DFT results

- ordered In0.25Ga0.25Al0.5As0.5Sb0.5 in P2: MACE-MPA-0 (machine-learned potential) VRH shear modulus G 25.18 GPa, Hill-averaged Young's modulus 65.28 GPa, highest Γ-point phonon frequency of the simulation cell 303.9 cm⁻¹, isotropic Poisson ratio (VRH) 0.296, Vickers hardness (empirical model) 3.803 GPa, polycrystalline longitudinal sound velocity 4.311 km/s
- ordered InP0.4As0.4Sb0.2 in Cm: PET-OMAD-S (machine-learned potential) bulk modulus K 54 GPa
- ordered Sn0.5Ge0.5P in I-42d: MS0 ΔEf 0.2 eV atom⁻¹
- La2CoSn in R3m, -0.8% biaxial strain in the (11-20) plane: DFT-PBEsol average DOS within approximately ±0.2 eV of the Fermi level 0.891 states/eV per atom, mean Fermi velocity ⟨vF⟩ 2.459 10⁵ m/s, strain energy Es 0.737 meV per atom, avg. in-plane stress (+ = tension) -0.614 GPa
- Si in C2/m, at 1 GPa: DFT-PBEsol (remark: without LO-TO splitting) ω_max(Γ) 538 cm⁻¹ [experimental value: Si (Fd-3m) at ambient pressure: highest zone-centre phonon 523 cm⁻¹ (298 K, Raman scattering)]
- Ag2W3Mo3O16 in C2: DFT (LDA) average DOS within approximately ±0.4 eV of the Fermi level 0.201 states/eV per atom
- Au2AgGa in P4/mmm: DFT-PBEsol ΔEf -0.1 eV atom⁻¹
- Sc2CoIn in Cmmm: optB88-vdW magnetic moment per atom 0.1 μB per atom
- AlGeSi6 in R3, on the lattice of SnGeSi6: DFT-PBEsol mean nearest-neighbor separation 2.393 Å, mean bond length between the Al site and its 5 nearest neighbours 2.654 Å
- ordered PdNi2Zn0.5Cd2.5 in I4/mmm, at 3 GPa: DFT (r2SCAN) (remark: without LO-TO splitting) ω_max(Γ) 242 cm⁻¹
- ordered Ga0.75Al0.25P0.75Sb0.25 in Amm2: GFN1-xTB (tight binding) (remark: without LO-TO splitting) ω_max(Γ) 339 cm⁻¹
- ordered In2.5Ga0.5AsBi2 in C2: DFT (r2SCAN) mean atomic volume 34 A^3/atom